Computed values

| compound | system | functional | remark | result |
|---|---|---|---|---|
| an O vacancy near the interface of SiO2 on Si(001) | 3.1 Å into the amorphous SiO2 from interface 2, at a site bonded to 2 Si | HISS | one site in one model; one charge is only metastable; its rebonding leaves an atom further out short of a bond; the defect moves or rebonds away from this site; the same calculation in HSE06 missed its lab check | E_t − E_v (0/-1), Si 3.10 eV; E_t − E_v (0/-2), Si 2.90 eV; E_t − E_v (-1/-2), Si 2.69 eV |
| a Si vacancy with added 3 H near the interface of HfSiO4 on Si(001) | 3.1 Å into the Si from interface 1, the upper (001) face of Si against HfSiO4 | TASK | one site in one model; the same calculation in HSE06 missed its lab check | E_t − E_v (+1/0), Si 0.07 eV; E_t − E_v (0/-1), Si 0.87 eV |
| H_i in the interfacial region of Si3N4 on Si(001) | 0.4 Å from interface 1 in a-Si3N4, bonded to 1 N for q = +1 and to 1 Si for q = -1 | HISS | one site in one model; its depth differs with its charge; the same calculation in HSE06 missed its lab check | E_t − E_v (+1/-1), Si 1.27 eV |
| near-interfacial V_Si center in an Al2O3-on-Si(001) stack | 8.6 Å into the silicon beneath its Al2O3-covered top (001) surface (interface 1), position bonded to 4 Si | HSE | one site in one model; a nearby site is lower; a lower state of another sort isn't counted; the defect moves or rebonds away from this site; this method missed its lab check | E_t − E_v (0/-1), Si 0.66 eV; E_C − E_t (0/-1, Si) 0.46 eV; ε(0/-1) − E_VBM, a-Al2O3 2.88 eV; (0/-1) charge transition level below the CBM of amorphous Al2O3 2.56 eV |
| oxygen vacancy with added hydrogen near the interface between HfO2 and (001) silicon | depth 6.5 Å into a-HfO2 above interface 1, the upper Si(001) face | r²SCAN | one site in one model; one charge is only metastable; the passivant doesn't stay bonded at the defect; an unsure charge correction; its depth differs with its charge; the same calculation in HSE06 missed its lab check | E_t − E_v (+3/+1), Si -0.38 eV |
| a Si vacancy near the interface of Si4O5N2 on Si(001) | 3.4 Å into the Si from interface 1 | r²SCAN | one site in one model; one charge is only metastable; a nearby site is lower; a lower state of another sort isn't counted; the same calculation in HSE06 missed its lab check | E_t − E_v (+2/+1), Si -0.25 eV; E_t − E_v (-1/-2), Si 0.82 eV |
| an N vacancy near the interface of Si2N2O on Si(001) | 4.3 Å into the amorphous Si2N2O from interface 1, at a site bonded to 3 Si | HISS | one site in one model; the same calculation in HSE06 missed its lab check | E_t − E_v (+1/0), Si 0.52 eV; E_t − E_v (0/-1), Si 1.35 eV |
| Cu on Si's site near the interface of pseudomorphic Si0.75Ge0.25 on Si(001) | Si0.75Ge0.25 side of interface 1, depth 2.0 Å, 4 Si first neighbours | HSE | one site in one model; one charge is only metastable | E_t − E_v (-2/-3), Si 1.34 eV; E_C − E_t (-2/-3, Si) -0.21 eV |